DFT results

Cd2As3Cl (space group #15) by r²SCAN+rVV10 => enthalpy of formation -0.4 eV per atom
VPd6Pt3 (space group #6) by r2SCAN => enthalpy of formation -0.2 eV per atom
ScInSe2 (space group #166) by r2SCAN => enthalpy of formation -1.4 eV per atom
Li3TeI (space group #164) by r²SCAN+rVV10 => enthalpy of formation -1.2 eV per atom